DFT results

At the r2SCAN level, the P21/c monoclinic phase of ZrO₂ with Ca dopants at 6.25% of cation sites and charge-neutralizing O vacancies at 3.12% of sites (+2% biaxial strain relative to the polar phase's (111) plane, lowest-energy orientation for this phase, one Zr₃₀Ca₂O₆₂ SQS cell) (remark: not checked against measurements) shows a smallest pseudocubic lattice constant of 5.027 Å, an intermediate pseudo-cubic cell parameter of 5.174 Å and a maximum pseudocubic lattice parameter of 5.347 Å.

According to HSE06, the P21/c monoclinic phase of HfO₂ with Pr dopants at 6.25% of cation sites and charge-neutralizing O vacancies at 1.56% of sites (σ = 0, single SQS configuration, Hf₃₀Pr₂O₆₃) (remark: not checked against measurements) has a smallest pseudocubic lattice constant of 5.154 Å, an intermediate pseudo-cubic cell parameter of 5.212 Å and a maximum pseudocubic lattice parameter of 5.324 Å.

According to PBEsol, monoclinic (P21/c) ZrO2 with Zn on 3.12% of the cation sites and Mo on 3.12% of the cation sites (stress-free, one quasi-random Zr30ZnMoO64 cell) (remark: not checked against measurements) has a smallest pseudocubic lattice constant of 5.118 Å, an intermediate pseudo-cubic cell parameter of 5.199 Å and a maximum pseudocubic lattice parameter of 5.288 Å.

At the r²SCAN+rVV10 level, antipolar orthorhombic (Pbca) Hf0.5Zr0.5O2 with Ca on 3.12% of the cation sites and compensating vacancies on 1.56% of the O sites (stress-free, one quasi-random Zr16Hf15CaO63 cell) (remark: not checked against measurements) shows a smallest pseudocubic lattice constant of 5.016 Å, an intermediate pseudo-cubic cell parameter of 5.088 Å and a maximum pseudocubic lattice parameter of 5.246 Å.

At the PBEsol level, Ti-alloyed polar Pca2₁ Hf₀.₅Zr₀.₅O₂ with Ti on 6.25% of cation sites (0% biaxial strain relative to the polar phase's (111) plane, lowest-energy orientation for this phase, one Hf₁₅Zr₁₅Ti₂O₆₄ SQS cell) (remark: not checked against measurements) shows a smallest pseudocubic lattice constant of 5.013 Å, an intermediate pseudo-cubic cell parameter of 5.039 Å and a maximum pseudocubic lattice parameter of 5.235 Å.

According to r2SCAN, HfO₂ + 3.12 at.% Sc + 3.12 at.% Nb (cation basis), orthorhombic Pbca, antipolar (σ = 0, single SQS configuration, Hf₃₀ScNbO₆₄) (remark: not checked against measurements) has a smallest pseudocubic lattice constant of 5.000 Å, an intermediate pseudo-cubic cell parameter of 5.059 Å and a maximum pseudocubic lattice parameter of 5.224 Å.

At the HSE06 level, the P21/c monoclinic phase of ZrO₂ with Bi dopants at 18.8% of cation sites and charge-neutralizing O vacancies at 4.69% of sites (σ = 0, single SQS configuration, Zr₂₆Bi₆O₆₁) (remark: not checked against measurements) shows a smallest pseudocubic lattice constant of 5.242 Å, an intermediate pseudo-cubic cell parameter of 5.267 Å and a maximum pseudocubic lattice parameter of 5.389 Å.

According to PBEsol, the tetragonal (P42/nmc) phase of HfO₂ doped with Ca on 9.38% of cation sites, with 4.69% of the O sites vacant for charge compensation (σ = 0, single SQS configuration, Hf₂₉Ca₃O₆₁) (remark: not checked against measurements; the tetragonal cell is distorted, and is tetragonal only on average; nearer to cubic than to tetragonal) has a smallest pseudocubic lattice constant of 5.093 Å, an intermediate pseudo-cubic cell parameter of 5.101 Å and a maximum pseudocubic lattice parameter of 5.105 Å.

According to r²SCAN+rVV10, (Y, Nb)-codoped t-ZrO₂ (P42/nmc) with dopants on 3.12% and 3.12% of cation sites, respectively (σ = 0, single SQS configuration, Zr₃₀YNbO₆₄) (remark: not checked against measurements) has a smallest pseudocubic lattice constant of 5.085 Å, an intermediate pseudo-cubic cell parameter of 5.089 Å and a maximum pseudocubic lattice parameter of 5.206 Å.

According to PBEsol, the P21/c monoclinic phase of ZrO₂ with Sr dopants at 3.12% of cation sites and charge-neutralizing O vacancies at 1.56% of sites (0% biaxial strain relative to the polar phase's (001) plane, lowest-energy orientation for this phase, one Zr₃₁SrO₆₃ SQS cell) (remark: not checked against measurements) has a smallest pseudocubic lattice constant of 5.056 Å, an intermediate pseudo-cubic cell parameter of 5.267 Å and a maximum pseudocubic lattice parameter of 5.298 Å.

According to PBEsol, the nonpolar orthorhombic Pbcn polymorph of HfO₂ at an Si cation fraction of 6.25% (+3% biaxial strain relative to the polar phase's (111) plane, lowest-energy orientation for this phase, one Hf₃₀Si₂O₆₄ SQS cell) (remark: not checked against measurements) has a smallest pseudocubic lattice constant of 4.958 Å, an intermediate pseudo-cubic cell parameter of 5.142 Å and a maximum pseudocubic lattice parameter of 5.554 Å.

At the r2SCAN level, P21/c Hf₀.₅Zr₀.₅O₂ with 6.25% of the cations replaced by In and 6.25% by Ta (σ = 0, single SQS configuration, Hf₁₄Zr₁₄In₂Ta₂O₆₄) (remark: not checked against measurements) shows a smallest pseudocubic lattice constant of 5.130 Å, an intermediate pseudo-cubic cell parameter of 5.195 Å and a maximum pseudocubic lattice parameter of 5.311 Å.